DFT results

WSeO6 (space group P4/mmm), on the lattice of WMoO6 / r2SCAN meta-GGA / mean density of states in a window of roughly ±0.2 eV centred on EF 0.498 states/eV per atom
VNbC2 (space group P-6), with the lattice vectors of TaNbC2 / r2SCAN meta-GGA / mean density of states in a window of roughly ±0.4 eV centred on EF 0.597 states/eV per atom
Pd2GeIn (space group C222), at 7.5 GPa / DFT (PBEsol) / average volume per atom 16.0 Å³/atom
CsTe2Se6 (space group R-3m) / PET-MAD-S 1.6 (machine-learned potential) / average volume per atom 35.6 Å³/atom
Y6ScInN8 (space group C2/m), under uniaxial strain of +1.5% in the [100] direction / SCAN / calculated min. direct gap 1.084 eV
MoRu11 (space group R32), -0.5% uniaxial strain along [1-100] / PET-OMAD-S (machine-learned potential) / average volume per atom 13.4 Å³/atom
LaBiAl2O6 (space group Fm-3m) / DFT (PBEsol) / lattice constant a 7.526 angstrom / crystallographic density Dx 7.758 g/cm³ / mean nearest-neighbour (NN) spacing 2.037 angstrom
Cs2AuBiBr6 (space group P4/mmm) / WC (remark: doubtful) / mean density of states in a window of roughly ±0.2 eV centred on EF 0.144 states/eV per atom